| crystal | space group | method | result |
|---|---|---|---|
| monoclinic Pr2Te4O11 | C2/c, no. 15 | r2SCAN meta-GGA | mean Bader charge (Pr) 2.33 e; mean Bader charge (Te) 2.34 e; mean Bader charge (O) -1.28 e |
| monoclinic NaSr2SbBr8 | P2/m, no. 10 | r2SCAN+rVV10 | mean Bader charge (Na) 0.88 e; mean Bader charge (Sr) 1.59 e; mean Bader charge (Sb) 1.48 e; mean Bader charge (Br) -0.69 e |